First-principles data

amorphous In-Ga oxide (In:Ga = 2:1), O atom (bonded to 3 In; to 4 In without the defect; 3.63 Å from the defect) at an O vacancy (charge +2; the missing O was bonded to 2 In and 2 Ga; nearest metals Ga at 2.3 Å, Ga at 2.3 Å, In at 2.4 Å, In at 2.4 Å and In at 3.6 Å) by LAK on r2SCAN geometries (remark: such values missed their lab check; a learned potential made the glass) -> nuclear quadrupole coupling constant C_Q of ¹⁷O 3.67 MHz
a-InGaZnO (In:Ga:Zn = 1:1:2), O atom (bonded to 1 Ga and 3 Zn; 2.54 Å from the defect) at an O vacancy with one H 3.4 Å away (charge -1; as H on metal; the missing O was bonded to 1 Ga and 3 Zn; the metals nearest to the vacant site are Zn at 1.5 Å, Ga at 1.6 Å, Zn at 2.8 Å, Zn at 3.3 Å and Zn at 3.4 Å) by LAK on r2SCAN geometries (remark: such values missed their lab check; a learned potential made the glass; metals trap two of the electrons, and in HSE06 such forms are almost never as stable as charge +1) -> nuclear quadrupole coupling constant C_Q of ¹⁷O 2.08 MHz
amorphous In-Zn-O with In:Zn = 1:5, O atom (bonded to 4 Zn at 1.90 to 2.01 Å), pristine, quenched model 6 by DFT-r2SCAN (remark: such values missed their lab check; a learned potential made the glass) -> nuclear quadrupole coupling constant C_Q of ¹⁷O 0.96 MHz, EFG tensor asymmetry 0.60
amorphous Ga-Zn oxide (Ga:Zn = 1:2), O atom (bonded to 1 Ga and 3 Zn; 3.06 Å from the defect) at an O vacancy (charge +2; the missing O was bonded to 1 Ga and 2 Zn; nearest metals Zn at 1.7 Å, Ga at 2.6 Å, Zn at 3.1 Å, Zn at 3.2 Å and Ga at 3.3 Å) by HSE06 on r2SCAN geometries (remark: such values missed their lab check; a learned potential made the glass; the sign means little, as η is near 1) -> nuclear quadrupole coupling constant C_Q of ¹⁷O -2.42 MHz
amorphous InGaZnO4 with a low mass density of 5.53 g cm⁻³, O atom (bonded to 1 In, 1 Ga and 1 Zn; 2.65 Å from the defect) at two interstitial H from a split H2 (charge 0; as one H on metal and a hydroxyl; the metals nearest to either H are Zn at 1.6 Å, Ga at 2.4 Å, Zn at 2.5 Å, Ga at 2.6 Å and Zn at 2.7 Å) by LAK on r2SCAN geometries (remark: such values missed their lab check; a learned potential made the glass) -> nuclear quadrupole coupling constant C_Q of ¹⁷O -4.09 MHz
a-InGaZnO (In:Ga:Zn = 1:4:1), O atom (bonded to 2 Ga and 1 Zn; 2.54 Å from the defect) at an O vacancy holding one H (charge -1; as H on metal; the missing O was bonded to 3 Ga and 1 Zn; nearest metals Ga at 1.5 Å, Ga at 1.8 Å, Zn at 2.2 Å, Ga at 2.4 Å and Zn at 3.4 Å) by LAK on r2SCAN geometries (remark: such values missed their lab check; a learned potential made the glass; it may ionize in a larger cell; metals trap two of the electrons, and in HSE06 such forms are almost never as stable as charge +1) -> nuclear quadrupole coupling constant C_Q of ¹⁷O 5.37 MHz
a-InGaZnO (In:Ga:Zn = 2:3:1), O atom (bonded to 1 In, 2 Ga and 1 Zn; 3.55 Å from the defect) at interstitial H (charge +1; as a hydroxyl; nearest metals Ga at 2.3 Å, Zn at 2.5 Å, In at 2.6 Å, Ga at 3.0 Å and In at 3.2 Å) by LAK on r2SCAN geometries (remark: such values missed their lab check; a learned potential made the glass) -> nuclear quadrupole coupling constant C_Q of ¹⁷O 3.56 MHz
amorphous In-Ga-O with In:Ga = 1:1, O atom (bonded to 1 In and 2 Ga; 3.36 Å from the defect) at interstitial H (charge +1; as a hydroxyl; nearest metals Ga at 2.5 Å, In at 2.6 Å, In at 2.9 Å, Ga at 3.1 Å and Ga at 3.2 Å) by LAK on r2SCAN geometries (remark: such values missed their lab check; a learned potential made the glass) -> nuclear quadrupole coupling constant C_Q of ¹⁷O 4.09 MHz
amorphous In-Zn-O with In:Zn = 5:1, O atom (bonded to 3 In and 1 Zn at 1.94 to 2.42 Å), pristine, quenched model 3 by HSE06 on r2SCAN geometries (remark: such values missed their lab check; a learned potential made the glass) -> nuclear quadrupole coupling constant C_Q of ¹⁷O -1.68 MHz
amorphous In-Zn-O with In:Zn = 1:3, O atom (bonded to 2 In and 2 Zn; 3.09 Å from the defect) at an O vacancy holding one H (charge -1; as H on metal; the missing O was bonded to 1 In and 3 Zn; nearest metals In at 1.5 Å, Zn at 1.8 Å, Zn at 1.9 Å, Zn at 2.2 Å and In at 3.3 Å) by DFT-r2SCAN (remark: such values missed their lab check; a learned potential made the glass; it may ionize in a larger cell; metals trap two of the electrons, and in HSE06 such forms are almost never as stable as charge +1) -> nuclear quadrupole coupling constant C_Q of ¹⁷O 2.82 MHz, EFG tensor asymmetry 0.82
amorphous Ga-Zn oxide (Ga:Zn = 2:1), O atom (bonded to 2 Ga and 1 Zn; 2.62 Å from the defect) at interstitial H (charge -1; as H on metal; nearest metals Ga at 1.6 Å, Ga at 2.5 Å, Zn at 2.6 Å, Ga at 2.9 Å and Ga at 3.1 Å) by LAK on r2SCAN geometries (remark: such values missed their lab check; a learned potential made the glass; usually not the lowest form at this charge) -> nuclear quadrupole coupling constant C_Q of ¹⁷O 5.22 MHz
a-InGaZnO (In:Ga:Zn = 1:3:6), O atom (bonded to 1 In, 1 Ga and 1 Zn; 2.88 Å from the defect) at an O vacancy holding two H (charge 0; as two H on metals; the missing O was bonded to 2 Ga and 1 Zn; nearest metals Ga at 1.8 Å, Ga at 1.9 Å, Zn at 2.5 Å, Ga at 2.6 Å and Zn at 3.2 Å) by HSE06 on r2SCAN geometries (remark: such values missed their lab check; a learned potential made the glass) -> nuclear quadrupole coupling constant C_Q of ¹⁷O 4.91 MHz
amorphous In-Zn-O with In:Zn = 1:2, O atom (bonded to 4 Zn at 1.95 to 2.06 Å), pristine, quenched model 4 by DFT-r2SCAN (remark: such values missed their lab check; a learned potential made the glass) -> nuclear quadrupole coupling constant C_Q of ¹⁷O 2.09 MHz, EFG tensor asymmetry 0.55
amorphous In-Zn-O with In:Zn = 2:1, O atom (bonded to 3 In at 2.04 to 2.15 Å), pristine, quenched model 6 by HSE06 on r2SCAN geometries (remark: such values missed their lab check; a learned potential made the glass) -> nuclear quadrupole coupling constant C_Q of ¹⁷O 6.29 MHz
amorphous Ga-Zn-O with Ga:Zn = 5:1, O atom (bonded to 3 Ga; 2.66 Å from the defect) at an O vacancy holding two H (charge +2; as one H on metal and a hydroxyl; the missing O was bonded to 2 Ga and 1 Zn; nearest metals Ga at 1.8 Å, Ga at 2.1 Å, Zn at 2.5 Å, Ga at 2.9 Å and Ga at 3.1 Å) by HSE06 on r2SCAN geometries (remark: such values missed their lab check; a learned potential made the glass) -> nuclear quadrupole coupling constant C_Q of ¹⁷O 5.60 MHz
amorphous Ga-Zn-O with Ga:Zn = 1:1, O atom (bonded to 2 Ga and 1 Zn at 1.87 to 1.97 Å), pristine, quenched model 5 by HSE06 on r2SCAN geometries (remark: such values missed their lab check; a learned potential made the glass) -> nuclear quadrupole coupling constant C_Q of ¹⁷O 5.56 MHz